1. Y5Ge3 (space group P63/mcm), Li substituting for Ge, 8.33% Li: r²SCAN density of electronic states g(E) within roughly 0.4 eV on either side of the Fermi level 0.633 states/eV per atom
2. As4Te3 (space group No. 166): r2SCAN+SOC (remark: doubtful) density of electronic states g(E) within roughly 0.4 eV on either side of the Fermi level 0.196 states/eV per atom
3. Mg4In2N (space group I41/amd): r²SCAN density of electronic states g(E) within roughly 0.4 eV on either side of the Fermi level 0.149 states/eV per atom
4. ordered Mg0.5Hg0.5SnTe2 (space group No. 10), neutral Li interstitial, supercell of 32 atoms: SCAN density of electronic states g(E) within roughly 0.4 eV on either side of the Fermi level 0.292 states/eV per atom
5. In3Te4 (space group No. 166): HSE12 density of electronic states g(E) within roughly 0.4 eV on either side of the Fermi level 0.182 states/eV per atom
6. Al6Cu2IrPt (space group No. 8): HSE06 density of electronic states g(E) within roughly 0.4 eV on either side of the Fermi level 0.168 states/eV per atom
7. Cd3S4Sn (space group No. 123), neutral antisite Sn on the Cd sublattice (site 2 of 2), supercell of 32 atoms: LDA density of electronic states g(E) within roughly 0.4 eV on either side of the Fermi level 0.159 states/eV per atom
8. Co6SiGe2 (space group P-62m), Al substituting for Ge, 1 in 6: HSE06 (remark: doubtful: the cells may be in different spin or electronic states, so their differences needn't come from the stated change) density of electronic states g(E) within roughly 0.4 eV on either side of the Fermi level 0.119 states/eV per atom, DOS spin polarization near EF 62.16 %, net spin magnetization integrated over the cell 25 μ_B, largest single-site spin moment (m_max) 1.694 μ_B
9. Mg3ZrPd4 (space group P4/mmm), neutral Mg vacancy (8-fold site), 32-atom cell: PBEsol density of electronic states g(E) within roughly 0.4 eV on either side of the Fermi level 0.493 states/eV per atom
10. AgBrCl, neutral Ag vacancy in a sheet, 36-atom cell: GFN1-xTB (tight binding) (remark: doubtful: it relaxed to a cell whose proportions differ from the given one's by over 8%) density of electronic states g(E) within roughly 0.4 eV on either side of the Fermi level 0.278 states/eV per atom
11. AgAl7 (space group No. 166), In substituting for Al (site 1 of 4), substitution level 1/28: r²SCAN density of electronic states g(E) within roughly 0.4 eV on either side of the Fermi level 0.336 states/eV per atom
12. Ca4Rh3H12 (space group Im-3m): PBEsol density of electronic states g(E) within roughly 0.4 eV on either side of the Fermi level 0.141 states/eV per atom
13. CuAl2-type FeGe2, Pd substituting for Ge, substitution level 1/16: MS1 density of electronic states g(E) within roughly 0.4 eV on either side of the Fermi level 0.445 states/eV per atom, DOS spin polarization near EF -15.19 %, net spin magnetization integrated over the cell 10.99 μ_B, largest single-site spin moment (m_max) 1.621 μ_B
14. NSc2TiZn (space group No. 10), In substituting for Zn, substitution level 1/6: PBEsol density of electronic states g(E) within roughly 0.4 eV on either side of the Fermi level 0.573 states/eV per atom
15. TaVMo8Si6 (space group C2), neutral Si vacancy (next to 8 Mo, 1 Ta and 1 V), 32-atom cell: HISS density of electronic states g(E) within roughly 0.4 eV on either side of the Fermi level 0.449 states/eV per atom
16. AlRh11Ta4 (space group No. 139): PBEsol density of electronic states g(E) within roughly 0.4 eV on either side of the Fermi level 0.507 states/eV per atom
17. CSiTiV (space group No. 25), neutral antisite vanadium on the Ti sublattice (12-fold site), supercell of 32 atoms: v2-sregTM density of electronic states g(E) within roughly 0.4 eV on either side of the Fermi level 0.631 states/eV per atom
18. NbSi6Ti5 (space group No. 71): HSE03 density of electronic states g(E) within roughly 0.4 eV on either side of the Fermi level 0.452 states/eV per atom
19. ScTi2Al4 (space group I4/mmm), neutral Al-on-Ti antisite, 28-atom cell: vdW-DF2 density of electronic states g(E) within roughly 0.4 eV on either side of the Fermi level 0.847 states/eV per atom
20. CCr2Ga MAX phase, Ca substituting for Cr, substitution level 1/16: r²SCAN (remark: doubtful) density of electronic states g(E) within roughly 0.4 eV on either side of the Fermi level 0.562 states/eV per atom, DOS spin polarization near EF 35.89 %, net spin magnetization integrated over the cell 16.42 μ_B, largest single-site spin moment (m_max) 2.324 μ_B
21. V-phase AlSc2Si2, Ge substituting for Al, substitution level 1/6: HSE12 density of electronic states g(E) within roughly 0.4 eV on either side of the Fermi level 0.294 states/eV per atom
22. CHf4N (space group No. 109), O substituting for N, substitution level 1/6: HSE06 density of electronic states g(E) within roughly 0.4 eV on either side of the Fermi level 0.347 states/eV per atom
23. Sc3N2 (space group P-3m1), P substituting for N, 1 in 14: HISS density of electronic states g(E) within roughly 0.4 eV on either side of the Fermi level 0.314 states/eV per atom
24. Al2CuPt3Ru (space group No. 107): r²SCAN density of electronic states g(E) within roughly 0.4 eV on either side of the Fermi level 0.665 states/eV per atom, formation energy referenced to the I4mm phases of RuCu4Al2 and RuPt4Al2 -122.5 meV/atom
25. CuHf4Ir3 (space group No. 139), Zr substituting for Hf, Zr doping level: 25%: r2SCAN-L density of electronic states g(E) within roughly 0.4 eV on either side of the Fermi level 0.609 states/eV per atom
26. Zr3Ru3Ge2Si (space group P-62m): PBEsol density of electronic states g(E) within roughly 0.4 eV on either side of the Fermi level 0.487 states/eV per atom
27. Ba2CuO4Zn (space group No. 123), neutral O-site vacancy (5-fold site), supercell of 32 atoms: r²SCAN density of electronic states g(E) within roughly 0.4 eV on either side of the Fermi level 0.102 states/eV per atom
28. Ta2CrMn3 (space group R-3m): r²SCAN (remark: doubtful) density of electronic states g(E) within roughly 0.4 eV on either side of the Fermi level 0.751 states/eV per atom, DOS spin polarization near EF 25.34 %, largest single-site spin moment (m_max) 2.339 μ_B
29. AgPd6Pt (space group No. 123), Cu substituting for Pt, substitution level 1/4: r²SCAN density of electronic states g(E) within roughly 0.4 eV on either side of the Fermi level 1.343 states/eV per atom
30. LaTe2S, neutral Te vacancy in a sheet, 32-atom cell: PBEsol density of electronic states g(E) within roughly 0.4 eV on either side of the Fermi level 0.165 states/eV per atom
31. Au6Ga3Sr2 (space group No. 167): PBEsol density of electronic states g(E) within roughly 0.4 eV on either side of the Fermi level 0.341 states/eV per atom
32. BLaMn2Si2 (space group No. 123), neutral La-site vacancy, supercell of 24 atoms: r²SCAN density of electronic states g(E) within roughly 0.4 eV on either side of the Fermi level 0.463 states/eV per atom, DOS spin polarization near EF 7.51 %, net spin magnetization integrated over the cell 19.07 μ_B, largest single-site spin moment (m_max) 2.525 μ_B